crystal & functional & remark & adatom energy at the step bottom relative to the terrace [eV] \\
\hline
lone Rh adatom at a square-microfaceted A step on Pt(111) & DFT-PBEsol & functionals disagree on its spin & -1.251 \\
a single Mg adatom at an A step (with a square microfacet) of Ir(111) & RPBE & - & -1.007 \\
single Al adatom at a B-type step on Al(111) with Ta in every other edge site & r2SCAN+rVV10 & the added element's arrangement is assumed & -1.266 \\
lone Co adatom at a square-microfaceted A step on Ag(111) & DFT-PBEsol & - & -0.766 \\
isolated Ni adatom at a close-packed step edge of Au(100) & r2SCAN+rVV10 & - & -0.193 \\